| Compound | Case | Theory | WBI of the Ga–As bond to the leaving group | IAO charge on the leaving As [e] |
|---|---|---|---|---|
| GaAs cluster model GaCl2(H2O)-AsH2 at the intermediate stage of aqueous H3O⁺ acid hydrolysis of its Ga-As bond | 3 further explicit waters, etchant at 1 mol/L, hydrolysis; at this point: with the bond whole and no new group other than water on the metal | ωB97M-V/SMD//B3LYP-D4 | 0.60 | 0.37 |